With DFT-HSE06, we obtain for Ag at a substitutional site (Ag_C) in cubic diamond (C) (q = 0, S = 3/2, approximately Td symmetry) a net spin on all the Ag atoms of 0.53 electrons and a net spin on all the C atoms of 2.47 electrons. With DD-PBE0 on HSE06 geometries, we obtain for Ag incorporated on the Al sublattice (Ag_Al) in alpha-Al₂O₃ (space group R-3c) (+1 charge state, S = 1/2, symmetry close to C1) a net spin on all the Ag atoms of 0.34 electrons, a net spin on all the Al atoms of -0.01 electrons and a net spin on all the O atoms of 0.66 electrons. With DFT-HSE06, we obtain for Ag incorporated on the Si sublattice (Ag_Si) in 4H-SiC (space group P6₃mc) (4H structure, spin-1 center with net charge -1, h site of the Si sublattice, roughly C_3v symmetry) a net spin on all the Ag atoms of 0.35 electrons, a net spin on all the C atoms of 1.52 electrons and a net spin on all the Si atoms of 0.13 electrons. With r2SCAN on HSE06 geometries, we obtain for a missing Zn atom adjacent to Ag incorporated on the Zn sublattice (v_Zn–Ag_Zn) in ZnO (-2 charge state, S = 1/2, symmetry close to Cs) a net spin on all the Ag atoms of 0.39 electrons, a net spin on all the O atoms of 0.56 electrons and a net spin on all the Zn atoms of 0.04 electrons. With DD-PBE0 on HSE06 geometries, we obtain for Ag at a substitutional site (Ag_Si) in Si (charge state +1, S = 1, approximately Cs symmetry) (remark: the ground state is unsure) a net spin on all the Ag atoms of 0.28 electrons and a net spin on all the Si atoms of 1.72 electrons.